GGA-PBEsol run on rutile-type zirconium(IV) oxide finished: energy relative to the fluorite phase = 28.98 meV atom⁻¹
GGA-PBE run on orthorhombic HfO2 (hafnium(IV) oxide) (Pca21) finished: energy relative to the fluorite phase = -55.66 meV atom⁻¹